| compound | symmetry | system | method | ionization potential [eV] |
|---|---|---|---|---|
| (100)-oriented Sc2SiTe4 surface | C2/m | - | r²SCAN+rVV10 | 4.95 |
| (0001)-oriented Mg2Al2Te2Se3 surface | P-3m1 | - | r²SCAN+rVV10 | 5.37 |
| (110)-oriented Ag3SbO4 surface | P4122 | - | r2SCAN | 5.71 |
| (001)-oriented ScIn3S6 surface | I41/amd | - | r2SCAN | 6.19 |
| pyrophanite (MnTiO3) | - | (0001) surface | r2SCAN | 4.19 |
| (110)-oriented Sr2PtN2 surface | I4/mmm | - | r2SCAN | 2.81 |
| (01-12)-oriented rhombohedral CaUO4 surface | - | - | r2SCAN | 6.80 |
| (01-1)-oriented Sb2OSeS surface | C2/m | - | r²SCAN+rVV10 | 5.35 |